Computed values

HSE06@PBE predicts that a (001)-oriented slab of lithium bromide (about 14 Å thick) has an EA of 1.30 eV. GGA-PBEsol predicts that the (010) facet of SnGeSi4 (Imm2) (18.0 Å film, hydrogen-capped) has an EA of 3.82 eV. HSE gives the (11-20) facet of NaGeN (P63mc) (9.3 Å film) an EA of 1.95 eV. DFT-LDA gives a nanosheet of WSSe (R3m) (2 layers) (remark: doubtful) an EA of 3.72 eV. GGA-PBE predicts that the (110) facet of ZrGeTe4 (Cmc21) (3.9 Å film) has an EA of 3.83 eV. r²SCAN predicts that the (010) facet of ordered In0.25Ga0.75As0.75Sb0.25 (Cm) (10.4 Å film) has an EA of 4.12 eV. PBEsol+D3(BJ) gives a nanosheet of 4H-lead(II) iodide (3 layers) an EA of 3.73 eV. DFT-LDA gives a nanosheet of BiSbTe3 (R3m) (3 layers) (remark: doubtful) an EA of 4.46 eV.